{"compound": "Cd4ZnS5", "space_group": "I-4m2", "method": "r2SCAN+SOC", "theoretical minimum vertical band gap [eV]": 1.648}
{"compound": "Cu2InGaS4", "space_group": "I-4", "system": "+1.8% shear strain between [001] and [110]", "method": "HISS", "theoretical minimum vertical band gap [eV]": 2.367, "energy relative to the unstrained structure [meV atom⁻¹]": 0.964, "shear stress [GPa]": 0.860}
{"compound": "RbSnP", "space_group": "R3m, no. 160", "method": "PBEsol", "theoretical minimum vertical band gap [eV]": 0.724}
{"compound": "In3GaP2Sb2", "space_group": "Cm", "system": "at 1 GPa", "method": "HSEsol", "theoretical minimum vertical band gap [eV]": 0.319}
{"compound": "Al6PAs4Sb", "space_group": "P3m1, no. 156", "method": "HSE06", "theoretical minimum vertical band gap [eV]": 1.264, "directionally averaged hole effective mass (harmonic mean) [m0]": 0.290}
{"compound": "Mg2Hg3Zn3Se8", "space_group": "P3m1", "method": "HSE06", "theoretical minimum vertical band gap [eV]": 0.879, "directionally averaged hole effective mass (harmonic mean) [m0]": 0.313}
{"compound": "BeAg2SiO4", "space_group": "I-4, no. 82", "method": "PBEsol", "theoretical minimum vertical band gap [eV]": 1.226}
{"compound": "MgCN2", "space_group": "P63/mmc, no. 194", "system": "uniaxial [1-100] strain of -3.6%", "method": "LDA", "theoretical minimum vertical band gap [eV]": 3.789}